According to DFT-HSE06, Siᵢ-Sb_Si in diamond cubic elemental silicon (charge 0, spin 1/2, about Cs symmetry, nucleus: Si with 4 Si at 2.29 to 2.44 Å, part of the defect, 3.05 Å from the atom with the most spin) has a spin density integrated over the atom's Voronoi cell of 0.059 electrons, a s contribution to the site's PAW-sphere spin magnetisation of 0.001 electrons and a p-projected spin magnetization within the atom's PAW sphere of 0.025 electrons.

According to DD-PBE0 on HSE06 geometries, Mo on Hf's site in monoclinic HfO2 (P21/c) (charge -1, spin 3/2, about C1 symmetry, nucleus: Hf with 7 O at 2.05 to 2.26 Å, 3.38 Å from the atom with the most spin) has a spin density integrated over the atom's Voronoi cell of 0.003 electrons.

At the r2SCAN on HSE06 geometries level, Hᵢ-O_C in 4H-carborundum (4H polytype, charge 0, spin 1/2, on the quasi-cubic site of C, about C1 symmetry, nucleus: Si with 1 H at 1.74 Å and 3 C at 1.86 to 1.89 Å, with the most spin) (remark: this charge is never the stable one) shows a spin density integrated over the atom's Voronoi cell of 0.303 electrons.

At the r2SCAN on HSE06 geometries level, N_O-Mg_Si in α-quartz silicon(IV) oxide (P3₂21, trigonal) (charge +2, spin 1/2, about C1 symmetry, nucleus: Si with 4 O at 1.60 to 1.69 Å, 2.65 Å from the atom with the most spin) shows a spin density integrated over the atom's Voronoi cell of 0.024 electrons.